| Formula | Symmetry | Functional | CBM effective mass [m0] |
|---|---|---|---|
| Cs2GeCl2Br2 | I4/mmm | PBEsol | 0.25 |